Computed values

With r2SCAN, we obtain for rhombohedral Hg2NiTeO6(0001) in R-3, no. 148 a specific surface energy of 0.77 J/m².